DFT results

Th₂TlSb in R3̄m, rhombohedral / LDA / magnetization M 0.00 μ_B/atom